Calculated properties

- Ag monomer at an A step (square microfacet) on Cu(111): transition-state theory on RPBE with r2SCAN+rVV10's prefactor (remark: the same calculation in r2SCAN+rVV10 missed its lab check on barriers; the prefactor is assumed, and may be tenfold off) exchange-mediated step-descent rate per path, 25 °C 2600 s⁻¹, exchange-mediated step-descent rate per path, 100 °C 140000 s⁻¹, exchange-mediated step-descent rate per path, 250 °C 1.4e+07 s⁻¹, exchange-mediated step-descent rate per path, 400 °C 1.7e+08 s⁻¹
- Sb monomer at an A step (square microfacet) on Ag(111): transition-state theory on RPBE with r2SCAN+rVV10's prefactor (remark: the same calculation in r2SCAN+rVV10 missed its lab check on barriers; the prefactor is assumed, and may be tenfold off; only a scale, as the barrier is under 3 kT) exchange-mediated step-descent rate per path, 25 °C 2.7e+11 s⁻¹, exchange-mediated step-descent rate per path, 100 °C 3.9e+11 s⁻¹, exchange-mediated step-descent rate per path, 250 °C 6.1e+11 s⁻¹, exchange-mediated step-descent rate per path, 400 °C 7.8e+11 s⁻¹